4H-SiC, P–vacancy complex (PSi–VC), 4H polytype, charge 0, spin 1/2, on the quasi-cubic site of C and the quasi-cubic site of Si, about Cs symmetry, nucleus: Si with 3 C at 1.89 Å, with the most spin by DD-PBE0 on HSE06 geometries => net spin on the atom (in its Voronoi cell) 0.379 electrons
Si, Ta in an interstitial position (Ta_i), charge +2, spin 3/2, about Td symmetry, nucleus: Ta with 10 Si at 2.49 to 2.79 Å, part of the defect and with the most spin by PBEsol on HSE06 geometries (remark: sensitive to the k-mesh) => net spin on the atom (in its Voronoi cell) 0.497 electrons
ferroelectric orthorhombic HfO2, O-site F (FO), charge 0, spin 1/2, on the O site with 3 Hf at a mean 2.10 Å, about C1 symmetry, nucleus: Hf with 7 O at 2.06 to 2.22 Å, 3.38 Å from the atom with the most spin by r²SCAN on HSE06 geometries (remark: this charge is never the stable one; the electron may be partly the host's own) => net spin on the atom (in its Voronoi cell) 0.023 electrons
α-quartz SiO2 [P3221], Cr on Si's site, charge -2, spin 2, about C2 symmetry, nucleus: Cr with 4 O at 1.97 to 1.98 Å, part of the defect and with the most spin by PBEsol on HSE06 geometries => net spin on the atom (in its Voronoi cell) 3.573 electrons